Computed values

KNaAs2Te2O12 (P312) by r2SCAN+rVV10 => computed min. direct gap 3.84 eV